DFT results

FeCl2(10-14), reaction Fe(py)* + pyridine(g) → Fe(py)2* (py = pyridine) at a top Fe atom (originally bonded to 5 Cl), 1.50 nm² cell / RPBE//r2SCAN+rVV10 (remark: not checked against measurements; its electronic state is in doubt) / reaction energy of the ligand's uptake -0.09 eV
the reaction CH3N(CH)CH2CN(CH)CH3* → CH3N(C)CH2CN(CH)CH3* + H* on Co(0001) / optB88-vdW//rev-vdW-DF2 (remark: the same calculation in rev-vdW-DF2 missed its lab check; the program warned about an electronic state) / activation barrier from the adsorbed reactant 0.18 eV
the reaction (CH3)3CNH2* → CH3C(CH2)(CH3)NH2* + H* on Mo(110) precovered with 10.7 NH per nm², 1.12 nm² cell / rev-vdW-DF2 (remark: this method missed its lab check on clean surfaces' barriers) / activation barrier from the adsorbed reactant 1.17 eV / energy of the transition state relative to the gas-phase reactant 0.55 eV / energy of the transition state less that on the clean surface, both relative to the gas 1.25 eV
hexagonal La2O3 (P-3m1), Cu on La's site, charge +1, spin 1/2, about C1 symmetry, nucleus: La with 7 O at 2.33 to 2.81 Å, 2.81 Å from the atom with the most spin / HSE06 (remark: a lower, rearranged state exists; the isotropic part lacks core polarization) / isotropic ¹³⁹La hyperfine coupling a -12.5 MHz / axial ¹³⁹La hyperfine coupling b (A∥ = a + 2b) -0.84 MHz